First-principles data

- P63/mmc WS2(0001) on R-3m Ca2Pt3O8(0001): r2SCAN+rVV10 with HSE06 band edges valence offset (film less substrate) -0.03 eV, conduction offset (film less substrate) -1.49 eV
- BaSb2O6(10-12)/Ta3I7(001) heterojunction: r2SCAN+rVV10 with HSE06 band edges valence offset (film less substrate) -2.90 eV, conduction offset (film less substrate) 0.72 eV
- F-43m InP(110) on Pnma LaScO3(001): r2SCAN+rVV10 with HSE06 band edges valence offset (film less substrate) 2.34 eV, conduction offset (film less substrate) -2.11 eV
- R-3c NdAlO3(10-14) on P-4m2 CdZnTe2(100) [zincblende (110)]: r2SCAN+rVV10 with HSE06 band edges (remark: 4f levels left out) valence offset (film less substrate) -3.00 eV, conduction offset (film less substrate) 1.15 eV
- SiO2(001) (P43212)/LuN(100) heterojunction: r2SCAN+rVV10 with HSE06 band edges valence offset (film less substrate) -4.53 eV, conduction offset (film less substrate) 2.00 eV
- Lu2O3(110)/AlInP2(112) [zincblende (110)] heterojunction: r2SCAN+rVV10 with HSE06 band edges valence offset (film less substrate) -1.82 eV, conduction offset (film less substrate) 1.71 eV
- RuTe2(111)/hexagonal MoS2(0001) heterojunction: r2SCAN+rVV10 with HSE06 band edges valence offset (film less substrate) -0.28 eV, conduction offset (film less substrate) -1.02 eV
- I4/mmm Pr2O2Te(101) on P63/mmc YCuO2(10-10): r2SCAN+rVV10 with HSE06 band edges (remark: 4f levels left out) valence offset (film less substrate) 0.91 eV, conduction offset (film less substrate) -0.77 eV
- GaP(110)/InGaP2(112) [zincblende (110)] heterojunction: r2SCAN+rVV10 with dielectric-dependent hybrid r2SCAN band edges (remark: not checked against measurements) valence offset (film less substrate) -0.18 eV, conduction offset (film less substrate) 0.23 eV
- AgInTe2(110)/HgCdTe2(112) [zincblende (110)] heterojunction, coincidence cell 3: HSE06 (remark: not checked against measurements) valence offset (film less substrate) 0.09 eV, conduction offset (film less substrate) 0.44 eV
- R-3m RbPrSe2(10-11) on F-43m CdS(110): r2SCAN+rVV10 with HSE06 band edges (remark: 4f levels left out) valence offset (film less substrate) 0.55 eV, conduction offset (film less substrate) 0.95 eV
- cubic GaN(110)/Sr2Nb2O7(010) heterojunction: r2SCAN+rVV10 with HSE06 band edges valence offset (film less substrate) 1.46 eV, conduction offset (film less substrate) 0.41 eV